Calculated properties

## bilayer of GaSe-type GaInS2 (S-Ga-In-S from the bottom) on GaSe sliding from AbbA BccB to AbbA CaaC stacking, sites labeled bottom to top, uppercase for anions and lowercase for cations, strained to the same lattice parameter
rev-vdW-DF2 results
remark: not checked against measurements
lattice const.: 3.759 Å
change in the electrostatic potential step (top vacuum minus bottom vacuum): 29.3 mV
switchable 2D sheet polarization (half the size of the change in dipole per area normal to the plane): 0.130 pC/m

## gas-phase proton-transfer reaction B(CH3)(NH2)2 + NH3 → B(NH2)3 + CH4
transition-state theory with Eckart tunneling on ωB97M-V//ωB97X-D3(BJ) results
remark: this method missed its lab check on rates
base-10 logarithm of the high-pressure-limit probability of reaction per collision at 100 °C: -31.9
base-10 logarithm of the high-pressure-limit probability of reaction per collision at 200 °C: -26.3
base-10 logarithm of the high-pressure-limit probability of reaction per collision at 300 °C: -22.4
base-10 logarithm of the high-pressure-limit probability of reaction per collision at 400 °C: -19.6

## 4H-SiC (P63mc), Mn on C's site, 4H polytype, quasi-cubic (k) C site, charge +1, 2 unpaired electrons, Mn relaxed off the site, like an interstitial beside a vacancy
PBEsol results
remark: from a small supercell, whose images affect the defect strongly
on-site force constant of Mn along the softest direction: 8.0 eV/Å²
intermediate principal on-site spring constant k_mid of manganese: 23.7 eV/Å²
on-site spring constant k_max of manganese in the direction of greatest stiffness: 23.9 eV/Å²

## gas-phase proton-transfer reaction AlH(CH3O)(CH3) + CH3OH → AlH(CH3O)2 + CH4
CCSD(T)//ωB97X-D3(BJ) results
remark: the same calculation in ωB97M-V missed its lab check on activation energies
activation enthalpy at 298 K relative to the separated reactants on the singlet surface: -10.8 kJ/mol

## SiO2 film on the Si(001) substrate, added O atom (bonded to 2 Si at 1.59 to 1.68 Å with an angle of 138°; 0.8 Å into the Si from the interface) at a Si dangling bond (backed by three Si, a model of the Pb1 centre) with added O (charge +1; 0.8 Å into the Si from the interface) in a stack
HSE06 ΔSCF results
remark: atoms' shifts narrowly missed their lab check; one small model of the interface; the defect has rebonded away from its first site; includes this model's interface dipole
O 1s core-level shift with respect to the mean binding energy in the interior of a-SiO2 without the defect: -0.59 eV

## CH3CH2OH(ads) → CH3CH2O(ads) + H(ads) on Ru(0001) with 1.3 nm⁻² of preadsorbed 2,3-dimethylbutadiene, 1.59 nm² cell, dmbd: 2,3-dimethylbutadiene
harmonic transition-state theory on rev-vdW-DF2 results
remark: this method missed its lab check on clean surfaces' barriers
base-10 logarithm of the forward reaction rate constant in s⁻¹ at 200 °C: 7.8
base-10 logarithm of the forward reaction rate constant in s⁻¹ at 300 °C: 8.7
base-10 logarithm of the forward reaction rate constant in s⁻¹ at 400 °C: 9.3
log₁₀(k_−1/s⁻¹), reverse step, per site with θ = 1 for each reacting adsorbate, T = 300 °C: 2.2

## non-crystalline In–Ga–Zn oxide with [In]:[Ga]:[Zn] = 4:1:1, In atom (bonded to 5 O; to 6 O without the defect; 2.60 Å from the defect) at interstitial H (charge +1; as a hydroxyl; nearest metals Ga at 2.6 Å, In at 2.6 Å, In at 2.8 Å, In at 3.0 Å and In at 3.3 Å)
r2SCAN results
remark: not checked against measurements; a learned potential made the glass; the structure isn't a minimum in HSE06; includes a lasting rearrangement of the glass; without the cell's charged background, about 0.2 eV higher per unit of positive charge; with the core hole its sign may differ
initial-state In 1s core-level shift (CLS) from the mean In binding energy in the defect-free film: 0.01 eV
initial-state In 1s core-level shift (CLS) from the same atom's binding energy in the pristine structure: 0.23 eV

## amorphous Ga-Zn oxide (Ga:Zn = 1:5), Ga atom (with a share of the trapped electrons; neighbours O at 1.89, 1.91 and 1.92 Å; nearest metal Zn at 2.68 Å; 1.46 Å from the defect) at an O vacancy (charge 0; the missing O was bonded to 1 Ga and 2 Zn; nearest metals Ga at 1.5 Å, Zn at 1.5 Å, Zn at 1.8 Å, Ga at 3.1 Å and Zn at 3.2 Å)
r2SCAN results
remark: not checked against measurements; a learned potential made the glass; with the core hole its sign may differ
initial-state Ga 1s core-level shift (CLS) from the mean Ga binding energy in the defect-free film: 0.34 eV
initial-state Ga 1s core-level shift (CLS) from the same atom's binding energy in the pristine structure: 0.46 eV

## ZrC (Fm-3m), Bi on C's site
optB86b-vdW on r2SCAN geometries results
remark: not checked against measurements
dissolution energy of Bi with bulk Bi and diamond as reference states: 6.68 eV

## 2H-MoS2 (space group P63/mmc) with F replacing 1% of the S atoms (3.7×10²⁰ cm⁻³), bulk van der Waals crystal, ordered neutral dopants, lattice fixed at undoped-host r2SCAN+rVV10 values, m (Cs) site, without spin-orbit coupling
TASK on r2SCAN+rVV10 geometries results
remark: not checked against measurements; another form is close in energy, and other methods may prefer it
doping-induced valence band edge shift (aligned at the host cores): -0.006 eV
spectral weight retained by the valence band edge: 99 %
fraction of the valence band edge state on fluorine: 0.1 %
spin splitting at the top of the valence band (E_minority − E_majority): 0.011 eV

## CpNiNO + HI → NiI(NO) + CpH (gas phase)
ωB97M-V//ωB97X-D3(BJ) results
remark: this method missed its lab check on transition metals' reaction enthalpies; spin-contaminated
enthalpy of reaction at 298 K: 22.0 kJ/mol
molar Gibbs energy change on reaction at 100 °C and a pressure of 1 bar: 9.0 kJ/mol
molar Gibbs energy change on reaction at 200 °C and a pressure of 1 bar: 5.8 kJ/mol
molar Gibbs energy change on reaction at 300 °C and a pressure of 1 bar: 2.7 kJ/mol
molar Gibbs energy change on reaction at 400 °C and a pressure of 1 bar: -0.2 kJ/mol

## the intermediate in the aqueous cleavage of the Si-Si bond of Si(SiH3)F2-SiH3 (a cluster model of silicon) by H3PO4, 3 further explicit waters, etchant at 1 mol/L, associative path; at this point: adduct
B3LYP-D4/C-PCM results
Si–O distance to the incoming group: 2.445 Å
bond angle between the newly attached and departing groups: 74 degrees

## gas-phase protolysis Ti(CH3)2Cp2 + HCOOH → Ti(HCOO)(CH3)Cp2 + CH4
transition-state theory with Eckart tunneling on r2SCAN-D4//ωB97X-D3(BJ) results
remark: the same calculation in ωB97M-V missed its lab check on rates
log10 k_HPL at 100 °C (k in cm³/molecule/s): -17.6
log10 k_HPL at 200 °C (k in cm³/molecule/s): -17.1
log10 k_HPL at 300 °C (k in cm³/molecule/s): -16.8
log10 k_HPL at 400 °C (k in cm³/molecule/s): -16.5

## PF2 adsorbed on Al-terminated Ni2Al3(10-11)
rev-vdW-DF2 results
remark: some starts fell apart, so it may be short-lived
q_Bader(ads): -0.95 e
ΔΦ upon adsorption (1 adsorbate per 1.21 nm²): 0.40 eV
highest-frequency harmonic mode of the adsorbate: 743 cm⁻¹

## rhombohedral YOF (R-3m, No. 166), Er incorporated on the Y sublattice (Er_Y)
r2SCAN with HSE06 band edges results
remark: a charge may not be stable; the carriers may be the host's own; the host's gap may be too narrow; the carriers probably lie mostly on the host's atoms; 4f levels left out
(-/2-) charge transition level above the VBM: 6.35 eV
(-/2-) charge transition level below the CBM: 0.29 eV

## HfO2(-111) (monoclinic, clean surface), N atom (in C6H18N3Zr; bonded to 2 C and Zr) of the adsorbed product of the step Zr(NMe2)4 → Zr(NMe2)3* + NMe2*, adsorbate coverage of 0.76 per nm²
r2SCAN ΔSCF on r2SCAN+rVV10 geometries results
remark: its lab check passed, but had no case like this; the product may have lower forms
N 1s core-level binding energy (CLBE, from the surface's pre-adsorption vacuum level, aligned to one measured peak): 403.05 eV